formula; space group; system; theory; remark; result
NiCp(NO) adsorbed on Ni/Si-terminated NiSi(111) precovered with 4.3 I per nm²; -; surface cell area 1.16 nm²; rev-vdW-DF2; the layer rearranges into a higher form than its reference, and a lower one may exist; "minimum bond length from adsorbed-species nickel to surface silicon 2.32 Å; nearest-neighbour distance from adsorbate Ni to surface Ni 2.67 Å; minimum bond length from adsorbed-species nitrogen to surface silicon 1.81 Å; minimum bond length from adsorbed-species oxygen to surface silicon 1.80 Å; minimum bond length from adsorbed-species oxygen to surface nickel 2.16 Å; longest nickel-carbon bond length in the adsorbate 2.15 Å"
hydroxylated (0001) surface of wurtzite ZnO with 5.6 bridging OH groups per nm²; -; "C atom (in C2H5OZn; bonded to 2 H, O and C) of the adsorbed product of the step O-ZnEt* + H2O2 → O-Zn(OEt)* + H2O (earlier: ZnEt2 binds at O-H and loses Et as C2H6), adsorption density 0.92 nm⁻²"; r2SCAN ΔSCF on r2SCAN+rVV10 geometries; "not checked against measurements; the slab has an unscreened polarization field; the product may have lower forms"; "C 1s chemical shift with respect to C bonded to 3 H and C in diethylzinc vapor -1.05 eV; initial-state part of the C 1s shift (relative to C bonded to 3 H and C in gaseous ZnEt2) 0.36 eV; final-state (screening) part of the C 1s shift relative to C bonded to 3 H and C in gaseous ZnEt2 -1.41 eV"
ordered Hf0.5Zr0.5O2; Pc; Hf-site Mg paired with O-site C, polar orthorhombic phase, Hf and Zr in alternate (001) planes, charge -1, spin 1/2, on the O site with 2 Hf and 1 Zr at a mean 2.11 Å, about C1 symmetry, nucleus: Hf with 6 O at 2.10 to 2.38 Å and 1 C at 2.21 Å, 2.21 Å from the atom with the most spin; r2SCAN on HSE06 geometries; -; local spin population from Voronoi analysis 0.051 electrons
amorphous InGaZnO4 cooled from the melt at 3 K/ps; -; "O atom (bonded to 1 In, 1 Ga and 1 Zn; 3.00 Å from the defect) at an O vacancy holding one H (charge -1; as H on metal; the missing O was bonded to 1 In, 1 Ga and 2 Zn; nearest metals Zn at 1.3 Å, Ga at 1.9 Å, Zn at 1.9 Å, In at 2.6 Å and Ga at 3.2 Å)"; LAK on r2SCAN geometries; "such values missed their lab check; a learned potential made the glass; it may ionize in a larger cell; metals trap two of the electrons, and in HSE06 such forms are almost never as stable as charge +1"; C_Q(¹⁷O) 3.46 MHz
SiGe (F-43m) at a substitutional Be doping level of 3.7×10²⁰ cm⁻³ (Ge-site dopant fraction x = 1.56%); -; ordered alloy, periodically repeated neutral dopants, lattice constants fixed at the undoped r2SCAN values, no SOC; LAK on r2SCAN geometries; not checked against measurements; "CBM-referenced L-valley energy of the dopant-free host 0.451 eV; L-valley energy relative to the conduction band edge (doped minus undoped) -0.005 eV"
aq. reaction forming Mo(O)2(OH)(NH2) plus Mo(O)2F(OH) from HF plus Mo(O)2(OH)(NHMo(O)2(OH)); -; 1 molar in pure water, molecules treated as undissociated, explicit solvent omitted; LC-ωPBE-D3(BJ)/SMD//B3LYP-D4; "checked against only a few measurements; the continuum hydrates HF too weakly"; Gibbs free energy of reaction at 25 °C -84.7 kJ/mol
C; Fd-3m; Ge on C's site next to O on C's site, charge -1, C1 symmetry, local vibrational mode: the only one, mainly a stretch of C-O; DFT-r2SCAN; -; "Δω_harm (¹⁶O → ¹⁸O at the defect O) -30.0 cm^-1; harmonic wavenumber shift on replacing ¹²C with ¹³C at a neighboring site 1.30 Å from the defect O atom -27.8 cm^-1"
AlN(10-10):OH,H (OH on each top Al, H on each top N); -; recoil ejection of Al(OH) from the surface, 0.93 nm² cell, 0 K, initial velocity along the outward normal given to the whole Al(OH) unit, which is anchored by 3 Al-N bonds and whose Al sits 2.16 Å below the top atom; r2SCAN molecular dynamics; "not checked against measurements; the threshold for a recoil of one of its atoms alone could be quite different"; "threshold recoil energy Eth 15.2 eV; threshold recoil energy normalized to the frozen-atom removal energy 1.55"
cation-deficient wurtzite ZnO with 2.08% of cation sites vacant to compensate Ce on 2.08% of cation sites; -; no applied stress, one SQS realization with cell contents Zn46CeO48; DFT (LDA); the same calculation in r2SCAN+rVV10 missed its lab check; "high-frequency dielectric constant perpendicular to the c axis 5.07; optical dielectric constant along the c-axis 5.14"
GaN; -; N-site S paired with Ga-site Mn, net magnetization 3 μB (q = +2), 4 μB (q = +1); DD-r2SCAN; "the pair isn't bound at some charges; such values missed their lab check"; PL FWHM (0 K, electron capture, initial charge +2) 0.43 eV
prereaction complex for the ligand exchange AlF3(g) + SiCl(CH3)3(g) → AlClF2(g) + SiF(CH3)3(g); -; 2S+1 = 1; PW6B95-D3(BJ)//ωB97X-D3(BJ); not checked against measurements; ΔH_298 with respect to the isolated reactants -86.9 kJ/mol
GaS/CuGaP2Se6 heterostructure (monolayer on polar monolayer); -; √3×√3 overlayer rotated by 30° on a 1×1 polar layer strained to match it, the polar layer's out-of-plane polarization pointing away from GaS, which sits on the face lacking Cu; r2SCAN+rVV10; not checked against measurements; "valence band edge with respect to the vacuum above, at Γ of the supercell's folded zone -5.736 eV; layer 1 contribution to the VBM (layers counted from the bottom) 100 %; layer 2 contribution to the VBM (layers counted from the bottom) 0.00 %; CBM energy vs. upper vacuum level (supercell Γ point) -4.418 eV; proportion of the conduction-band-edge state localised in layer 1 from the bottom 96 %; proportion of the conduction-band-edge state localised in layer 2 from the bottom 4 %"